{"compound": "HfGeO₄", "space_group": "I4₁/a, no. 88", "method": "PBEsol", "median optical transition energy [eV]": 9.225}
{"compound": "layered hexagonal MgMoN₂", "system": "+1.5% shear strain between [11-20] and [0001]", "method": "PBEsol", "median optical transition energy [eV]": 4.669, "strain-induced change in total energy [meV/atom]": 1.208, "σ_shear [GPa]": 2.686}
{"compound": "4H-ZnS", "system": "+1% biaxial strain in the (11-20) plane, other dimensions held", "method": "r2SCAN", "median optical transition energy [eV]": 6.762, "strain-induced change in total energy [meV/atom]": 1.982, "mean in-plane stress σ_∥ (positive = tensile) [GPa]": 1.788}
{"compound": "MgAl₂GeO₆", "space_group": "R3̄, no. 148", "method": "r2SCAN+rVV10", "median optical transition energy [eV]": 13.13}
{"compound": "In4S2Se3Te", "space_group": "Pm", "system": "at 4.5 GPa", "method": "r2SCAN+D3(BJ)", "median optical transition energy [eV]": 4.301}
{"compound": "Cs₂Cu₂ZrTe₄", "space_group": "C222, no. 21", "method": "r2SCAN", "median optical transition energy [eV]": 4.284}
{"compound": "Rb₂LiRhF₆", "space_group": "Fm3̄m, no. 225", "method": "r2SCAN", "median optical transition energy [eV]": 13.27}
{"compound": "TiGeO₄", "space_group": "I4̄, no. 82", "system": "on the lattice of SiGeO4", "method": "r2SCAN", "median optical transition energy [eV]": 8.233}
{"compound": "POCl3", "space_group": "Pmn21", "system": "at 3 GPa", "method": "OFR2", "median optical transition energy [eV]": 10.11}
{"compound": "Rb₂PbCd₂Se₄", "space_group": "C2/m, no. 12", "method": "PBEsol", "median optical transition energy [eV]": 4.192}
{"compound": "MgCdSe₂", "space_group": "Amm2, no. 38", "system": "+1% biaxial strain in the (100) plane", "method": "r2SCAN", "median optical transition energy [eV]": 6.024, "strain-induced change in total energy [meV/atom]": 0.468, "mean in-plane stress σ_∥ (positive = tensile) [GPa]": 0.357}
{"compound": "2H-WTe₂", "system": "+0.75% uniaxial strain along [11-20]", "method": "HSE06", "median optical transition energy [eV]": 4.089}